Computed values

polar orthorhombic (Pca21) Hf0.5Zr0.5O2 with Ba on 3.12% of the cation sites and compensating vacancies on 1.56% of the O sites, (111) film at +2% biaxial strain, one quasi-random Zr16Hf15BaO63 cell, uniform polarization reversal with the polar and spacer layers swapping roles by r2SCAN+rVV10 → mean anion displacement between the two polarization states, relative to the cations 0.503 Å, effective charge of an anion over its travel -1.95 e
polar orthorhombic (Pca21) Hf0.5Zr0.5O2 with Sr on 3.12% of the cation sites, compensating vacancies on 1.56% of the O sites and uncompensated vacancies on 1.56% of the O sites, stress-free, one quasi-random Zr16Hf15SrO62 cell, uniform polarization reversal with the polar and spacer layers swapping roles by r2SCAN+rVV10 → mean anion displacement between the two polarization states, relative to the cations 0.517 Å, effective charge of an anion over its travel -2.01 e
Pca2₁ ZrO₂ with 3.12% Be on cation sites, compensated by vacancies on 1.56% of O sites, 0% biaxially strained (001) film, disorder represented by a single Zr₃₁BeO₆₃ SQS, concerted polarization flip via Pbcm as the oxygens pass between cations from one side of their plane to the other by r2SCAN+rVV10 → mean anion displacement between the two polarization states, relative to the cations 0.750 Å, effective charge of an anion over its travel -2.02 e
polar orthorhombic (Pca21) Hf0.5Zr0.5O2 with Ga on 12.5% of the cation sites and compensating vacancies on 3.12% of the O sites, (001) film at -2% biaxial strain, one quasi-random Hf14Zr14Ga4O62 cell, uniform polarization reversal with oxygen crossing the cation planes, through Pbcm by r2SCAN+rVV10 (remark: includes an atom's hop to another site) → mean anion displacement between the two polarization states, relative to the cations 0.793 Å, effective charge of an anion over its travel -1.98 e
Pca2₁ Hf₀.₇₅Zr₀.₂₅O₂ with 3.12% Ca on cation sites, compensated by vacancies on 1.56% of O sites, 0 GPa, one Hf₂₃Zr₈CaO₆₃ quasirandom supercell, spatially uniform +P to −P switching, tetragonal pathway by r2SCAN+rVV10 → mean anion displacement between the two polarization states, relative to the cations 0.535 Å, effective charge of an anion over its travel -1.96 e
polar orthorhombic (Pca21) ZrO2 with Ge on 3.12% of the cation sites and Ti on 3.12% of the cation sites, stress-free, one quasi-random Zr30GeTiO64 cell, uniform polarization reversal through the tetragonal structure by r2SCAN+rVV10 → mean anion displacement between the two polarization states, relative to the cations 0.518 Å, effective charge of an anion over its travel -1.96 e
ferroelectric orthorhombic (Pca2_1) Hf₀.₅Zr₀.₅O₂ with 1.56% uncompensated oxygen vacancies (per O site), Hf₁₆Zr₁₆O₆₃ SQS (one configuration), (001) film strained biaxially by 0%, collective polarization reversal, o-t-o path by r2SCAN+rVV10 → mean anion displacement between the two polarization states, relative to the cations 0.592 Å, effective charge of an anion over its travel -1.96 e
wurtzite AlN with Mg on 16.7% of the cation sites and Ti on 16.7% of the cation sites, (0001) film at 0% biaxial strain, one quasi-random Al32Mg8Ti8N48 cell, uniform polarization reversal through the layered hexagonal structure by r2SCAN+rVV10 → mean anion displacement between the two polarization states, relative to the cations 1.133 Å, effective charge of an anion over its travel -3.01 e
Pca2₁ ZrO₂ with 6.25% La on cation sites, compensated by vacancies on 1.56% of O sites, 0% biaxially strained (001) film, disorder represented by a single Zr₃₀La₂O₆₃ SQS, concerted polarization flip via Pbcm as the oxygens pass between cations from one side of their plane to the other by r2SCAN+rVV10 → mean anion displacement between the two polarization states, relative to the cations 0.709 Å, effective charge of an anion over its travel -2.02 e
Pca2₁ HfO₂ with 12.5% Sc on cation sites, compensated by vacancies on 3.12% of O sites, (001) film, 0% biaxial strain, Hf₂₈Sc₄O₆₂ SQS cell, homogeneous polarization switching with polar and spacer layers interchanged by r2SCAN+rVV10 → mean anion displacement between the two polarization states, relative to the cations 0.494 Å, effective charge of an anion over its travel -1.95 e
Pca2₁ HfO₂ with 6.25% Y on cation sites, compensated by vacancies on 1.56% of O sites, -3% biaxially strained (111) film, disorder represented by a single Hf₃₀Y₂O₆₃ SQS, concerted polarization flip via Pbcm as the oxygens pass between cations from one side of their plane to the other by r2SCAN+rVV10 → mean anion displacement between the two polarization states, relative to the cations 0.671 Å, effective charge of an anion over its travel -2.03 e
polar orthorhombic (Pca21) Hf0.75Zr0.25O2 with Sr on 3.12% of the cation sites and compensating vacancies on 1.56% of the O sites, stress-free, one quasi-random Hf23Zr8SrO63 cell, uniform polarization reversal with the polar and spacer layers swapping roles by r2SCAN+rVV10 → mean anion displacement between the two polarization states, relative to the cations 0.534 Å, effective charge of an anion over its travel -1.95 e
Pca2₁ HfO₂ with 6.25% La on cation sites, compensated by vacancies on 1.56% of O sites, Hf₃₀La₂O₆₃ SQS (one configuration), (111) film strained biaxially by -2%, collective polarization reversal, o-t-o path by r2SCAN+rVV10 → mean anion displacement between the two polarization states, relative to the cations 0.530 Å, effective charge of an anion over its travel -1.95 e
polar o-Hf₀.₅Zr₀.₅O₂ co-doped on the cation sublattice with Mg (3.12%) and W (3.12%), zero stress, one Hf₁₅Zr₁₅MgWO₆₄ SQS supercell, coherent switching, oxygen moving across the cation planes, Pbcm pathway by r2SCAN+rVV10 → mean anion displacement between the two polarization states, relative to the cations 0.703 Å, effective charge of an anion over its travel -2.03 e
(Mg, Ge)-codoped w-GaN with Mg on 25% and Ge on 25% of cation sites, zero stress, single Ga₂₄Mg₁₂Ge₁₂N₄₈ SQS, homogeneous polarization switching via the nonpolar h-BN-like phase by r2SCAN+rVV10 → mean anion displacement between the two polarization states, relative to the cations 1.257 Å, effective charge of an anion over its travel -2.98 e
wurtzite GaN with Ca on 16.7% of the cation sites and Ti on 16.7% of the cation sites, (0001) film at +2% biaxial strain, one quasi-random Ga32Ca8Ti8N48 cell, uniform polarization reversal through the layered hexagonal structure by r2SCAN+rVV10 → mean anion displacement between the two polarization states, relative to the cations 1.120 Å, effective charge of an anion over its travel -3.15 e